Simulation summary

DFT-r2SCAN run on Bi6WO12 (R-3, No. 148), P on the O site (next to 1 W), 1 in 24 finished: total spin magnetic moment of the cell = 1 Bohr magnetons, maximum local spin moment = 0.483 Bohr magnetons
TM run on (110) HfO2 surface (C2/m, No. 12), 8.9 Å film (remark: doubtful: it includes the strain energy of another functional's geometry) finished: surface energy γ = 1.0 J/m^2
DFT (LDA) run on CuSbSe (P213, No. 198), Mn on the Sb site, 1 in 8 (remark: doubtful: it includes the strain energy of another functional's geometry) finished: energy of substitution = 1.4 eV
DFT-HSE06 run on SnGe2SiS8 (P2, No. 3) finished: K_0 = 21 GPa
r²SCAN+SOC run on Sr6AgIn (C2/m, No. 12), neutral In antisite on the Sr site (13-fold site), 32-atom cell, from the pure elements (remark: doubtful: it includes the strain energy of another functional's geometry) finished: defect formation energy = 0.3 eV
DFT-r2SCAN run on Sr2TiTaO6 (Fm-3m), Rb substituting for Sr, 1 in 8 (remark: doubtful) finished: energy of substitution = 1.5 eV
DFT-PBEsol run on SrCa6Mg2 (P4/mmm, No. 123), neutral Ca monovacancy (site 2 of 3), 36-atom cell, from the pure elements finished: defect formation energy = 1.1 eV
DFT-PBEsol run on CdZn2Se2Te (P3m1), (11-20) surface, 6.3 Å film finished: electron affinity (EA) = 3.8 eV
DFT-r2SCAN run on ZrSn2S5Se (Cm), sheet, 2 layers finished: calculated band-gap energy = 0.8 eV
rev-vdW-DF2 run on TaW2Mo4 (I4mm, No. 107) finished: density of states within about 0.4 eV of the Fermi energy = 0.483 states/eV per atom
DFT-r2SCAN run on (110) SrAuAs surface (I41md, No. 109), 7.7 Å film finished: nearest-neighbor distance averaged over all atoms = 2.733 angstrom, film thickness t from the outermost nuclear positions = 6.906 angstrom, minimum interatomic distance = 2.462 angstrom
r²SCAN+D3(BJ) run on LiTlCl4 (C2/m, No. 12) finished: cell parameter a = 13.21 angstrom, unit-cell edge length b = 3.855 angstrom, unit-cell edge length c = 6.358 angstrom
DFT-r2SCAN run on (100) La2Sc2Ge2N surface (I4/mmm, No. 139), 10.9 Å film finished: density of states within about 0.2 eV of the Fermi energy = 0.558 states/eV per atom
RS-DDH run on B6PAs3Sb2 (P3m1, No. 156) finished: calculated widest band gap in the vicinity of the Fermi level = 1.006 eV, calculated HOMO-LUMO gap = 1.006 eV
r²SCAN-L run on HfZr2Se3TeS2 (Cm, No. 8) (remark: doubtful: it includes the strain energy of another functional's geometry) finished: formation enthalpy = -1.5 eV/atom
DFT-r2SCAN run on (010) SrCa5O6 surface (C2/m, No. 12), 10.3 Å film finished: electron affinity (EA) = 1.2 eV
r²SCAN+D3(BJ) run on Rb2ZrClBr5 (I4mm, No. 107), neutral Cl monovacancy, 36-atom cell finished: calculated widest band gap in the vicinity of the Fermi level = 2.883 eV, calculated HOMO-LUMO gap = 0.000 eV
DFT-PBEsol run on CsClF6 (R-3m, No. 166) finished: elastic tensor component C33 = 14.99 GPa, elastic tensor component C44 = 2.91 GPa, Hill-averaged Poisson ratio = 0.357, longitudinal wave velocity of the polycrystalline aggregate = 2.155 km/s, speed of sound (shear waves, polycrystal) = 1.017 km/s, θ_D from elastic constants = 129.9 K
TM run on PbCdS2 (P1, No. 1), neutral S monovacancy (site 6 of 6), 24-atom cell finished: calculated widest band gap in the vicinity of the Fermi level = 0.873 eV, calculated HOMO-LUMO gap = 0.873 eV
DD-r²SCANH run on TiRuO3 (R-3, No. 148), neutral interstitial B, 40-atom cell finished: calculated widest band gap in the vicinity of the Fermi level = 0.860 eV, calculated HOMO-LUMO gap = 0.860 eV, total spin magnetic moment of the cell = 1 Bohr magnetons, maximum local spin moment = 0.531 Bohr magnetons
DFT-r2SCAN run on (010) YScGe2 surface (Pmc21, No. 26), 5.6 Å film finished: surface energy γ = 1.5 J/m^2
r²SCAN+rVV10 run on (001) Na4InBr5 surface (I4/m, No. 87), 12.2 Å film finished: ionisation energy = 5.2 eV
HSE03 run on (100) Ag3PTe4 surface (Pmn21, No. 31), 17.3 Å film finished: calculated direct band gap = 1.150 eV
AM05 run on ZrTaCo4 (F-43m, No. 216), neutral Ta antisite on the Zr site, 24-atom cell finished: density of states within about 0.4 eV of the Fermi energy = 1.458 states/eV per atom, spin polarization around the Fermi energy = -18.74 %, total spin magnetic moment of the cell = 7.231 Bohr magnetons, maximum local spin moment = 0.686 Bohr magnetons